SnSi₄Ge₅ (#119), uniaxially strained by +2% along [001], zero transverse strain
functional: GFN1-xTB (tight binding)
elastic strain energy: 3.077 meV/atom
applied uniaxial stress (σ > 0 for tension): 2.038 GPa

Al₃AsSb₂ (#44), biaxial ε∥ = -2%, (001) plane
functional: DFT (PBE)
remark: without LO-TO splitting
ω_max(Γ): 341 cm⁻¹

CaTe (P63/mmc)
functional: DFT (PBEsol)
crystal density: 3.618 g/cm^3
mean nearest-neighbour distance: 3.083 Å
length of lattice vector a: 5.340 Å
c-axis lattice parameter: 6.233 Å
average nearest-neighbor distance at the 4-coordinate Ca site: 3.091 Å
experiment: CaTe (B1, Fm-3m): density = 4.33 g/cm³

tetragonal HfO₂
functional: DFT (r2SCAN)
calculated energy gap: 5.23 eV
experiment: HfO2 (phase not stated): band gap = 5.8 eV (approximate)